formula & symmetry & system & functional & calculated band gap [eV] \\
\hline
SbSO & I4/mmm, no. 139 & P = 6 GPa & DFT (LDA) & 0.00 \\
Pb₂ZnF₆ & I4/mmm, no. 139 & - & WC & 3.27 \\
Rb₂SI₄ & I4/mmm, no. 139 & - & HSEsol & 2.39 \\
Sc₂GeSe₄ & P1, no. 1 & P1 chemical order, 61% hetero-pairs & DFT-HSE06 & 1.22 \\
C₂₀H₂₀S₂ & P1̄, no. 2 & - & HISS & 3.63 \\
Ti₆N₆TeS₂ & P3̄1m, no. 162 & - & HSEsol & 0.00 \\
CoPt3 & Pm-3m & spins up-up-down-down & DFT-PBEsol & 0.00 \\
Ba₃Y₂MoO₉ & P3̄m1, no. 164 & - & DFT-HSE06 & 3.29 \\